Computed values

1. LiInTe2 (space group R-3m): r2SCAN+rVV10 density ρ 5.82 g/cm3, energy above the lowest-energy combination of other phases 86 meV atom⁻¹, cohesion energy 2.98 eV atom⁻¹; vs experiment: LiInTe2 (tetragonal, I-42d): density = 4.87 g/cm³
2. trigonal FeCoAl (space group P3m1): r²SCAN volume per atom 11.6 Å³ per atom
3. triclinic Mg₂Zr₇O₁₆ (space group P1̄), temperature: 300: Boltzmann equation in PET-MAD, on a structure that the potential relaxed and DFT didn't off-diagonal share of the lattice thermal conductivity at 300 K in an MLIP-based BTE calculation 43.93 %, proportion of heat-carrying phonon scattering due to 4-phonon interactions at 300 K (Peierls-Boltzmann equation, machine-learning force field) 3.3 %, MLIP-BTE mean free path Λ_50 at 50% thermal conductivity accumulation at 300 K 15.4 nm, aa component of the lattice thermal conductivity tensor at 300 K (phonon Boltzmann equation, ML interatomic potential) 2.56 W/mK, κ_L along b at 300 K (BTE, MLIP) 2.21 W/mK, κ_L,c(300 K) from MLIP + phonon BTE 2.12 W/mK
4. tetragonal Mn₄Al₃Si₅ (space group P4mm): r²SCAN volume per atom 11.8 Å³ per atom
5. orthorhombic BeGa₂O₄ (space group Pnma): r²SCAN lattice thermal conductivity along the most conductive direction at 300 K (BTE, r2SCAN) 14.00 W/mK, ratio of lattice thermal conductivity to coefficient of linear thermal expansion at 300 K (r2SCAN) 1.59 MW/m
6. orthorhombic La₃CuAs₂Te₂ (space group Fdd2): r²SCAN density ρ 6.68 g/cm3, energy above the lowest-energy combination of other phases 54 meV atom⁻¹, cohesion energy 4.76 eV atom⁻¹
7. ScTi(BO3)2 (space group P21/c): HSE06 (remark: the magnetic order is undecided) highest magnetic moment on any atom 0.74 μ_B, J_s 0.12 T, energy gain of the FM state over the most stable alternative spin configuration 0.0 meV per magnetic atom
8. cubic Ag₃PO₄ (trisilver phosphate) (space group P4̄3n): r²SCAN net spin moment 0.00 μ_B/atom
9. orthorhombic TiVSi₄ (space group F222): PBEsol volume per atom 13.1 Å³ per atom
10. orthorhombic stannous selenide (space group Pnma): r2SCAN+rVV10 maximum over directions of the lattice thermal conductivity (LTC) at 300 K using r²SCAN with a dispersion correction 2.9 W/mK
11. Nb2CN (space group R-3m): time-dependent r2SCAN main EELS peak energy (TDDFT) 24.9 eV
12. cubic PbPtS (space group P2₁3), temperature: 600, bands: hse06, carriers: holes, doping: 19: strained cells' levels (r2SCAN, without spin-orbit coupling) hole deformation potential 2.5 eV